Calculated properties

A (10-10)-oriented surface of BaPdO3 (barium palladium oxide) (P63mc, No. 186) (film thickness 19.6 Å) was studied in HISS (remark: doubtful: it includes the strain energy of another functional's geometry), where its surface energy equals 0.52 J/m2.
A (0001)-oriented surface of EuCd2Sb2 (europium cadmium antimonide) (P-3m1, No. 164) (film thickness 14.9 Å) was studied in PET-OMat-S (machine-learned potential), where its surface energy equals 0.31 J/m2.
The (110) surface of Rb2HgO2 (I4/mmm) (8.7 Å film) was studied in HSE06, where its surface energy equals 0.15 J/m2.
Within EAM (force field), a (100)-oriented surface of intermetallic Ta2Mo (P4/nmm, No. 129) (film thickness 8.0 Å) is found to have a surface energy of 2.40 J/m2.
Within PET-OMat-S (machine-learned potential), a (10-10)-oriented surface of delta-Al3Pd2 (P-3m1, No. 164) (film thickness 10.9 Å) is found to have a surface energy of 1.65 J/m2.
A (110)-oriented surface of intermetallic Co3PtNi2 (C2/m, No. 12) (film thickness 9.7 Å) was studied in HSE06 (remark: doubtful: it includes the strain energy of another functional's geometry), where its surface energy equals 1.88 J/m2.
Within PET-OMAD-S (machine-learned potential), a (111)-oriented surface of intermetallic Zr3Sn (Pm-3m, No. 221) (film thickness 10.2 Å) is found to have a surface energy of 1.49 J/m2.
Within mBEEF, a (110)-oriented surface of intermetallic Sr2InSn (Fm-3m, No. 225) (film thickness 8.5 Å) (remark: doubtful: it includes the strain energy of another functional's geometry) is found to have a surface energy of 0.52 J/m2.
Within r2SCAN, a (010)-oriented surface of Ag2CdGeSeTe3 (Cm, No. 8) (film thickness 8.8 Å) is found to have a surface energy of 0.35 J/m2.
The (010) surface of Pd2InSb (P21/c) (9.4 Å film) was studied in HSE06 (remark: doubtful: it includes the strain energy of another functional's geometry), where its surface energy equals 0.94 J/m2.
Within HSE06, a (10-11)-oriented surface of LaC8 (lanthanum carbide) (P6/mmm, No. 191) (film thickness 12.7 Å) (remark: doubtful: it includes the strain energy of another functional's geometry) is found to have a surface energy of 1.43 J/m2.
The (10-10) surface of Pd2NiSb6 (P-31m) (11.4 Å film) was studied in r2SCAN, where its surface energy equals 0.72 J/m2.
A (100)-oriented surface of Al2MoO6 (aluminum molybdenum oxide) (P42/mnm, No. 136) (film thickness 9.0 Å) was studied in PBEsol, where its surface energy equals 1.18 J/m2.
The (010) surface of NbCo (Pnma) (7.9 Å film) was studied in r2SCAN+rVV10, where its surface energy equals 3.01 J/m2.
A (001)-oriented surface of Br4Cl2ReTl2 (C2/m, No. 12) (film thickness 11.8 Å) was studied in PET-OMat-S (machine-learned potential) (remark: not the ground state), where its surface energy equals 0.03 J/m2.
Within r2SCAN+D3(BJ)-ATM, the (001) surface of Rh4InSe8 (F-43m) (10.5 Å film) is found to have a surface energy of 0.50 J/m2.